Simulation summary

1. oxygen vacancy with 2 incorporated hydrogen atoms near the interface of amorphous HfO₂ on amorphous SiO₂, within non-crystalline SiO₂, 5.5 Å from interface no. 1: HSE06 (remark: one site in one model; not checked against measurements) energy released on binding 2 free H atoms at constant charge +1 4.06 eV, energy released on binding 2 free H atoms at constant charge 0 4.27 eV, total energy gain from adding 2 free H atoms, with the Fermi level in the middle of the gap of amorphous HfO₂ 4.27 eV, E_b relative to 2 free H atoms (positive if bound), E_F at the CBM of a-HfO₂ 4.27 eV